First-principles data

TiPtO₄ (I4₁md, no. 109) / r2SCAN / lattice constant a 6.497 Å / lattice constant c 6.085 Å
VPdS₂ (P6̄m2, no. 187) / r2SCAN / lattice constant a 3.130 Å / lattice constant c 7.508 Å
Al3B4N6As (R3m) / r2SCAN / lattice constant a 2.927 Å / lattice constant c 50.73 Å
Nb₃W₂Mo₂ (R3̄m, no. 166) / r2SCAN / lattice constant a 4.536 Å / lattice constant c 19.50 Å / density 12.02 g/cm³ / mean distance to the nearest neighbour 2.759 Å / shortest distance between two atoms 2.752 Å
Mg₄Ag₃In (P4/mmm, no. 123), Cd substituting for In (Cd_In), 1 in 4 / r2SCAN / lattice constant a 4.721 Å / lattice constant c 6.800 Å / mean distance from the doped site to its 14 nearest neighbours 3.115 Å / change in volume per atom -0.547 %
RhAlCl₆, Co substituting for Rh (Co_Rh) in a sheet, 1 in 4 / r2SCAN / lattice constant a 5.948 Å / height between the outermost atoms 2.649 Å / mean distance from the doped site to its 6 nearest neighbours 2.260 Å / change in area per atom -0.960 %
Mg₂In₉Ga (P4/mmm, no. 123), Sn substituting for In (Sn_In) (site 1 of 4), 5.56% Sn / r2SCAN (remark: doubtful: the k-mesh, or the interpolation on it, may be too coarse) / lattice constant a 4.600 Å / lattice constant c 13.83 Å / mean distance from the doped site to its 12 nearest neighbours 3.274 Å / change in volume per atom 0.618 %
fluorite-type CoSi₂ (Fm3̄m, no. 225), Cd substituting for Si (Cd_Si), 12.5% Cd / r2SCAN / lattice constant a 5.431 Å / mean distance from the doped site to its 4 nearest neighbours 2.487 Å / change in volume per atom 6.668 %